DFT results

DFT (LDA) gives a slab cut parallel to the (100) plane of CaCo$_{2}$Si$_{2}$ (approximately 10 Å thick) a density of states within about 0.2 eV of the Fermi energy of 0.662 states/eV per atom.
DFT-r2SCAN gives Al substituting for Zn in ZnTiSiO5 in Cc (1 in 4) a total magnetization of the cell of 1 μB and a largest atomic spin magnetic moment of 0.423 μB.
PET-OMat-S (machine-learned potential) gives SnSiGe4C2 in Pm (remark: doubtful: the cell and its end members may not have kept one structure) a ΔH$_{mix}$ relative to SnSi$_{5}$C$_{2}$ (Pmm2) and SnGe$_{5}$C$_{2}$ (Pmm2) of -3.842 meV atom⁻¹.
TM predicts that a $\mathrm{V_{Si}}$ (q = 0) center in TaNb$_{2}$Si$_{2}$ in No. 127 (30-atom supercell, referenced to the pure elements) (remark: doubtful: it includes the strain energy of another functional's geometry) has a defect formation enthalpy ΔH$_{f}$ of 2.55 eV.
mBJ predicts that a $\mathrm{V_{F}}$ (q = 0) center (site 4 of 4) in InNH$_{5}$OF$_{4}$ in No. 2 (24-atom supercell) has a calculated largest E$_{g}$ near the Fermi energy of 4.119 eV and a calculated gap between the highest occupied and lowest unoccupied levels of 3.316 eV.
HSEsol predicts that AlIn5Ga6O18 in P1 has a calculated E$_{g}$ of 3.50 eV.
DFT-r2SCAN gives SrPb$_{3}$Ti$_{2}$O$_{8}$ in No. 38 a calculated density of 7.930 g/cc, a nearest-neighbor distance averaged over all atoms of 2.123 angstrom, an a of 5.519 angstrom, a cell length b of 5.519 angstrom, a lattice parameter c of 12.83 angstrom and a mean Ti–neighbor distance (6 nearest neighbors) of 1.968 angstrom.
optB88-vdW predicts that Sb3AsTe3 in Pm (remark: doubtful: it includes the strain energy of another functional's geometry) has a ΔH$_{mix}$ relative to Sb$_{4}$Te$_{3}$ (R$\bar{3}$m) and As$_{4}$Te$_{3}$ (R$\bar{3}$m) of 1.966 meV atom⁻¹.
HISS gives a (101)-oriented surface of PdNiSn$_{4}$ in No. 123 (14.6 Å thick) (remark: doubtful: it includes the strain energy of another functional's geometry) an E$_{surf}$ of 0.66 J/m2.
DFT-PBEsol predicts that a $\mathrm{W_{Nb}}$ center in Cu3Au-type NbIr$_{3}$ (1-in-8 replacement) has a density of states within about 0.4 eV of the Fermi energy of 0.406 states/eV per atom.
DFT-PBEsol predicts that a $\mathrm{Ag_{Ga}}$ (q = 0) center (site 1 of 2) in NaAgGa$_{2}$S$_{4}$ in No. 82 (32-atom supercell, referenced to the pure elements) has a defect formation enthalpy ΔH$_{f}$ of 3.53 eV.
revTPSS predicts that a $\mathrm{Ba_{Y}}$ center in delafossite YCuO$_{2}$ in No. 166 (1-in-7 replacement) has a total magnetization of the cell of 1 μB and a largest atomic spin magnetic moment of 0.116 μB.
DFT-HSE06 gives a (001)-oriented surface of TiSnS$_{4}$ in No. 14 (12.2 Å thick) an ionisation energy of 5.88 eV.
DFT-r2SCAN predicts that a $\mathrm{In_{i}}$ (q = 0) center in Rb$_{2}$ScInBr$_{6}$ in No. 148 (30-atom supercell, referenced to the pure elements) has a defect formation enthalpy ΔH$_{f}$ of 1.76 eV.
DFT-r2SCAN gives a $\mathrm{Mn_{Nb}}$ center in CuAu-type NbIr (1-in-16 replacement) a substitution energy E$_{sub}$ of 0.79 eV.
HISS+SOC predicts that a (100)-oriented surface of CaRhSiN in No. 129 (3.9 Å thick) has a CBM depth below vacuum of 3.23 eV.